First-principles data

Compound; Space group; System; Theory; Remark; Net moment [μB per atom]
ZrMoO4; I41/amd; (110) surface, 8.8 Å film; hybrid DFT (HSE06); -; 0.3
Mn8P2Sb5As; Cm; -; DFT-PBEsol; -; 0.9
Pt2NiAg; R-3m; (11-20) surface, 8.2 Å film; r²SCAN+rVV10; -; 0.4
Cs2K2NiO4; Cm; -; DFT-PBEsol; -; 0.2
scheelite-type UGeO4; -; -; HISS; -; 0.3
CoPdNi2; I-4m2; -; hybrid DFT (HSE06); doubtful: the cells may be in different spin or electronic states, so their differences needn't come from the stated change; 1.0
Fe3Pt(0001) surface; R-3m; d_slab = 5.2 Å; DFT-PBEsol; -; 2.2
Ca2RuIrO6; C2/m; -; rMS-RPBEl; -; 0.2
TiPt2Al; -; thin film exposing the (110) face, ~8 Å thick, outermost Al replaced by In; hybrid DFT (HSE06); -; 0.2
HfVSe4; P21/m; nanosheet, 2 layers thick; r²SCAN+D3(BJ); -; 0.2
Ni9AgAu2C3; P-3m1; -; optPBE-vdW; -; 0.1
Hf2FeCo3Ni3; P1; -; DFT (r2SCAN); -; 0.8
Ti2VGe2; P4/mbm; (100) surface, 9.8 Å film; BEEF-vdW; -; 0.3
CoAl5; P-3m1; -; HISS; doubtful: the cells may be in different spin or electronic states, so their differences needn't come from the stated change; 0.3
antiperovskite InCo3N; -; -; DFT-PBEsol; -; 0.5
Co2Ni3Cu2; Cm; -; v2-sregTM; -; 0.7
FePt4Pd(110) surface; P4/mmm; d_slab = 3.9 Å; hybrid DFT (HSE06); -; 0.9
Co3Zn; P4/mmm; (110) surface, 5.3 Å film; DFT (LDA); -; 1.2
CoAg3Cu2; C2/m; (100) surface, 4.1 Å film; HSE12; -; 0.3
VFePtPd(100) surface; I-4m2; d_slab = 7.5 Å; DFT (r2SCAN); doubtful; 0.9
Y2MnFe3Ge4; C222; -; DFT-PBEsol; -; 0.5
VFe2Pt2; -; thin film exposing the (001) face, ~8 Å thick ({110} of the parent tetragonal lattice), outermost Pt replaced by Pd; vdW-DF-C09; doubtful; 0.8
CsYMnBr6(11-20) surface; P312; d_slab = 10.5 Å; r²SCAN+rVV10; -; 0.6
CoPtNi2; I4/mmm; -; DFT-PBEsol; -; 0.9
Cs2MnBr6; -; thin film exposing the (111) face, thickness ≈ 12 Å, indices referred to the ordered cell, Tl substituted for the outermost Cs; DFT-PBEsol; -; 0.3
M-type GdTaO4(010) surface; -; d_slab = 16.5 Å; DFT-PBEsol; -; 1.2
TiVO4; -; thin film exposing the (110) face, ~14 Å thick ({112} of the parent tetragonal lattice), outermost O replaced by Se; hybrid DFT (HSE06); -; 0.2
Co2Pt; I4/mmm; -; PBEsol+SOC; -; 1.2
K2MnI2Cl4; I4/mmm; -; N12; -; 0.3
Y6CoBr10; P-1; -; HISS; -; 0.1
CoPdNi; C2/m; (100) surface, 10.6 Å film; r²SCAN+rVV10; -; 1.0
Ti3In(110) surface; Fm-3m; d_slab = 9.3 Å; v2-sregTM; doubtful: the cells may differ in a second way, such as a distortion that only some of them made, so their differences needn't come from the stated change; 0.1